First-principles data

| Compound | System | Method | Remark | Result |
|---|---|---|---|---|
| amorphous In-Ga-Zn-O (In:Ga:Zn = 1:4:1) | O atom (bonded to 3 Ga; 3.44 Å from the defect) at an O vacancy (charge 0; the missing O was bonded to 2 Ga; nearest metals Ga at 1.7 Å, Ga at 1.7 Å, Zn at 2.7 Å, Ga at 2.9 Å and Zn at 3.1 Å) | HSE06 on r²SCAN geometries | such values missed their lab check; a learned potential made the glass | ¹⁷O quadrupolar coupling constant C_Q 3.41 MHz |
| amorphous Ga-Zn oxide (Ga:Zn = 5:1) | O atom (bonded to 3 Ga and 1 Zn; 2.94 Å from the defect) at interstitial H (charge +1; as a hydroxyl; nearest metals Ga at 2.4 Å, Zn at 2.5 Å, Zn at 2.5 Å, Ga at 2.6 Å and Ga at 2.8 Å) | HSE06 on r²SCAN geometries | such values missed their lab check; a learned potential made the glass | ¹⁷O quadrupolar coupling constant C_Q -3.13 MHz |
| Ga-Zn-O in the amorphous phase (Ga:Zn at. ratio 1:5) | O atom (bonded to 1 Ga and 2 Zn; 3.38 Å from the defect) at interstitial H (charge +1; as a hydroxyl; nearest metals Zn at 2.3 Å, Zn at 2.4 Å, Zn at 2.4 Å, Ga at 2.6 Å and Zn at 3.1 Å) | LAK on r²SCAN geometries | such values missed their lab check; a learned potential made the glass; includes a lasting rearrangement of the glass | ¹⁷O quadrupolar coupling constant C_Q 4.25 MHz |
| InGaZnO4 (amorphous, low density, 4.75 g/cm³) | O atom (bonded to 2 In and 1 Zn; 3.82 Å from the defect) at interstitial H (charge -1; as a hydroxyl; nearest metals In at 2.5 Å, Zn at 2.7 Å, Zn at 2.7 Å, In at 3.6 Å and Ga at 3.6 Å) | r²SCAN | such values missed their lab check; a learned potential made the glass; metals trap two of the electrons, and in HSE06 such forms are almost never as stable as charge +1 | ¹⁷O quadrupolar coupling constant C_Q 4.31 MHz; EFG tensor asymmetry 0.20 |
| amorphous In-Ga-Zn oxide (In:Ga:Zn = 3:1:1) | O atom (bonded to 3 In; 3.20 Å from the defect) at interstitial H (charge +1; as a hydroxyl; nearest metals Ga at 2.4 Å, In at 2.6 Å, Ga at 2.6 Å, In at 2.9 Å and In at 2.9 Å) | HSE06 on r²SCAN geometries | such values missed their lab check; a learned potential made the glass | ¹⁷O quadrupolar coupling constant C_Q 4.98 MHz |
| amorphous In-Ga-Zn-O (In:Ga:Zn = 3:2:1) | O atom (bonded to 2 In and 1 Ga at 1.89 to 2.16 Å), sample 8, generated by quenching, no defect introduced | r²SCAN | such values missed their lab check; a learned potential made the glass | ¹⁷O quadrupolar coupling constant C_Q 3.83 MHz; EFG tensor asymmetry 0.27 |
| In-Ga-O in the amorphous phase (In:Ga at. ratio 1:2) | O atom (bonded to 3 Ga; 3.04 Å from the defect) at an O vacancy (charge 0; the missing O was bonded to 1 In and 2 Ga; nearest metals Ga at 1.5 Å, In at 1.9 Å, Ga at 2.4 Å, In at 3.2 Å and Ga at 3.6 Å) | r²SCAN | such values missed their lab check; a learned potential made the glass | ¹⁷O quadrupolar coupling constant C_Q 5.47 MHz; EFG tensor asymmetry 0.44 |
| amorphous In-Ga-Zn-O (In:Ga:Zn = 1:3:6) | O atom (bonded to 2 Ga and 1 Zn; 2.68 Å from the defect) at an O vacancy holding one H (charge +1; as H on metal; the missing O was bonded to 1 Ga and 3 Zn; nearest metals Zn at 1.6 Å, Ga at 2.3 Å, Zn at 2.5 Å, Ga at 3.0 Å and Zn at 3.2 Å) | HSE06 on r²SCAN geometries | such values missed their lab check; a learned potential made the glass | ¹⁷O quadrupolar coupling constant C_Q 3.86 MHz |
| amorphous In-Ga-Zn-O (In:Ga:Zn = 2:3:1) | O atom (bonded to 2 In and 1 Ga; to 1 In, 1 Ga and 1 Zn without the defect; 2.71 Å from the defect) at an O vacancy holding one H (charge +1; as H on metal; the missing O was bonded to 3 In; nearest metals In at 2.0 Å, In at 2.1 Å, In at 2.4 Å, Ga at 3.1 Å and Zn at 3.3 Å) | HSE06 on r²SCAN geometries | such values missed their lab check; a learned potential made the glass | ¹⁷O quadrupolar coupling constant C_Q 3.85 MHz |
| Ga-Zn-O in the amorphous phase (Ga:Zn at. ratio 1:1) | O atom (bonded to 1 Ga and 2 Zn; 3.50 Å from the defect) at an O vacancy with one H 2.2 Å away (charge -1; as H on metal; the missing O was bonded to 1 Ga and 3 Zn; the metals nearest to the vacant site are Zn at 1.5 Å, Zn at 1.9 Å, Zn at 2.1 Å, Ga at 2.3 Å and Ga at 3.4 Å) | HSE06 on r²SCAN geometries | such values missed their lab check; a learned potential made the glass; the structure isn't a minimum in HSE06; metals trap two of the electrons | ¹⁷O quadrupolar coupling constant C_Q 4.43 MHz |
| amorphous In-Ga-Zn-O (In:Ga:Zn = 2:1:2) | O atom (neighbours Zn at 1.95 Å (which has 4 O), Ga at 2.02 Å (4 O), In at 2.18 Å (5 O), Zn at 2.23 Å (4 O); 2.81 Å from the defect) at an O vacancy holding one H (charge +1; as H on metal; the missing O was bonded to 1 Ga and 3 Zn; nearest metals Zn at 2.0 Å, Zn at 2.2 Å, Ga at 2.3 Å, Zn at 2.7 Å and Zn at 3.3 Å) | r²SCAN | such values missed their lab check; a learned potential made the glass | ¹⁷O quadrupolar coupling constant C_Q 3.86 MHz; EFG tensor asymmetry 0.67 |
| amorphous In-Ga oxide (In:Ga = 1:5) | O atom (bonded to 3 Ga; 3.05 Å from the defect) at an O vacancy holding one H (charge -1; as H on metal; the missing O was bonded to 1 In and 2 Ga; nearest metals Ga at 1.7 Å, In at 1.8 Å, Ga at 2.2 Å, Ga at 3.2 Å and Ga at 3.3 Å) | r²SCAN | such values missed their lab check; a learned potential made the glass; metals trap two of the electrons, and in HSE06 such forms are almost never as stable as charge +1 | ¹⁷O quadrupolar coupling constant C_Q 6.66 MHz; EFG tensor asymmetry 0.18 |
| amorphous In-Ga-Zn-O (In:Ga:Zn = 1:1:4) | O atom (bonded to 1 In and 3 Zn; 3.13 Å from the defect) at an O vacancy with one H 4.2 Å away (charge -1; as H on metal; the missing O was bonded to 1 In and 3 Zn; the metals nearest to the vacant site are Ga at 1.5 Å, In at 1.8 Å, Zn at 2.5 Å, Zn at 2.6 Å and Zn at 3.3 Å) | LAK on r²SCAN geometries | such values missed their lab check; a learned potential made the glass; metals trap two of the electrons, and in HSE06 such forms are almost never as stable as charge +1 | ¹⁷O quadrupolar coupling constant C_Q 2.43 MHz |
| amorphous In-Zn oxide (In:Zn = 5:1) | O atom (bonded to 2 In and 2 Zn; 2.60 Å from the defect) at an O vacancy holding one H (charge +1; as H on metal; the missing O was bonded to 3 In and 1 Zn; nearest metals In at 1.8 Å, In at 2.0 Å, Zn at 2.2 Å, In at 2.4 Å and In at 3.4 Å) | LAK on r²SCAN geometries | such values missed their lab check; a learned potential made the glass; includes a lasting rearrangement of the glass | ¹⁷O quadrupolar coupling constant C_Q -2.20 MHz |
| amorphous In2O3 | O atom (bonded to 3 In at 1.99 to 2.11 Å), defect-free, quenched sample 7 | r²SCAN | such values missed their lab check; a learned potential made the glass | ¹⁷O quadrupolar coupling constant C_Q 5.64 MHz; EFG tensor asymmetry 0.44 |
| In-Ga-O in the amorphous phase (In:Ga at. ratio 3:1) | O atom (bonded to 4 In; 2.39 Å from the defect) at interstitial H (charge -1; as H on metal; nearest metals In at 2.0 Å, In at 2.1 Å, In at 2.1 Å, In at 2.4 Å and In at 4.0 Å) | r²SCAN | such values missed their lab check; a learned potential made the glass; usually not the lowest form at this charge | ¹⁷O quadrupolar coupling constant C_Q -1.77 MHz; EFG tensor asymmetry 0.43 |